Simulation summary

PBEsol predicts that a neutral O vacancy (site 6 of 8) in Hf2TiVO8 (space group Pm) (24-atom cell) has an average outward breathing displacement of the defect's nearest neighbours of -0.093 Å and a largest displacement magnitude among host-lattice atoms of 0.188 Å.

LDA gives a nanosheet of ordered InTe0.5Se0.5 (space group P63mc) (1 layer) a harmonic average of the effective mass of holes over crystal directions of 0.213 m0.

LDA predicts that the (11-20) surface of BeZn2S3 (space group P3m1) (7.3 Å film) has a CBM depth below vacuum of 3.58 eV.

PBE gives a (110)-oriented surface of Ag1 Cu1 Ti2 (space group P4mm) (4.5 Å film) (remark: doubtful: it includes the strain energy of another functional's geometry) a surface formation energy of 1.60 J/m2.

HSE06 gives a (001)-oriented surface of pyrite-type RuS2 (space group Pa-3) (11.2 Å film) a computed band gap Eg of 1.93 eV. As measured, bulk RuS2 (Pa-3) has a band gap of 1.3 eV (indirect).

MEAM (force field) gives Al2 Co1 Ni1 (space group P21) an average volume per atom of 12.5 A^3/atom.

PBEsol gives a (010)-oriented surface of Ag1 In3 Na2 S6 (space group C2/m) (11.3 Å film) a nearest-neighbor distance averaged over all atoms of 2.524 Å, a z_max − z_min of the slab's atomic positions of 10.15 Å and a shortest interatomic distance of 2.340 Å.

PBE+D3(BJ) gives a neutral Ti self-interstitial in 1T-TiS2 (space group P-3m1) (under +1.5% of biaxial strain in the (0001) plane, 27-atom cell) a largest displacement magnitude among host-lattice atoms of 0.116 Å.

PBEsol predicts that a (11-20)-oriented surface of C1 La1 Lu1 O1 (space group R3m) (7.1 Å film) has a surface formation energy of 1.35 J/m2.

PBE predicts that a (001) film of MgS (about 10 Å thick, with Zn for the outermost Mg) has an ionisation energy of 5.65 eV.

LDA gives a (11-20)-oriented surface of alpha-Ti (10.3 Å film) (remark: doubtful: it includes the strain energy of another functional's geometry) a surface formation energy of 2.20 J/m2. Measurements on Ti (P63/mmc) find a mean surface energy of 1.7 J/m².

PBE+D4 predicts that the (11-20) surface of KNaI2 (space group R-3m) (7.1 Å film) has a computed band gap Eg of 3.21 eV.